Simulation summary

gaseous [ZnCl(OEt)]2 by PBE0-D3(BJ) → r(Zn-Cl) between the central atom and the ligand 2.100 Å, shortest Zn-O distance, centre to ligand 1.914 Å, longest Zn–O distance from central atom to ligand 1.922 Å, intrinsic atomic orbital partial charge on the central zinc 1.43 e, Bader partial charge on the Zn centre 1.24 e, M–M distance, where M is the central atom 2.890 Å
near-interface oxygen vacancy in a-Al2O3/a-InGa3Zn2O8, 1.9 Å from interface 1 in a-Al2O3, coordinated by 2 Al and 1 Ga, EF at the a-InGa3Zn2O8 VBM, chemical potential referenced to O2 molecules by HISS (remark: one site in one model; a nearby site is lower; a lower state of another sort isn't counted; a lower structure may be missing; not checked against measurements) → E_form(q = +2) -2.25 eV